DFT results

formula; symmetry; case; theory; remark; result
BaSr2Ti3O9; P-3m1; -; LDA; doubtful: it includes the strain energy of another functional's geometry; formation energy -3.50 eV per atom
SnPb2SeTe2; P-3m1; +2.4% uniaxial strain along [11-20]; GGA-PBEsol; -; volume 31.2 Å³ per atom
Al2TaNbS8; C2, monoclinic; under biaxial strain of -3% in the (001) plane; MACE-MPA-0 (machine-learned potential); -; "energy relative to the unstrained cell 5.146 meV/atom; mean in-plane stress, positive in tension -1.031 GPa"
LaFe3Sn2; P6/mmm; -; GGA-PBE; -; "density 7.718 g/cm³; mean distance to the nearest neighbour 2.771 Å; lattice constant a 5.647 Å; lattice constant c 4.237 Å; mean distance from the Fe site to its 8 nearest neighbours 2.748 Å"
WMoRu2Co4; Amm2, orthorhombic; -; r²SCAN; -; density of states within about 0.2 eV of the Fermi level 0.700 states/eV per atom
SnGeSe2; Pmn2_1, orthorhombic; under biaxial strain of +3.6% in the (010) plane; rev-vdW-DF2; -; "longest distance from Se to its first shell of neighbours 2.822 Å; strain normal to the (010) plane -1.928 %"
LuYAl2O6; R32, rhombohedral; under biaxial strain of +2% in the (0001) plane, other dimensions fixed; PET-MAD-S 1.6+D3(BJ) (machine-learned potential); -; "energy relative to the unstrained cell 13.23 meV/atom; mean in-plane stress, positive in tension 10.34 GPa"
MnPtTe2; Imm2, orthorhombic; under biaxial strain of +3.6% in the (001) plane; GGA-PBEsol; -; "lattice constant a 4.258 Å; lattice constant b 11.36 Å; lattice constant c 7.201 Å; density 9.636 g/cm³; mean distance to the nearest neighbour 2.771 Å; shortest distance from Mn to its first shell of neighbours 2.766 Å"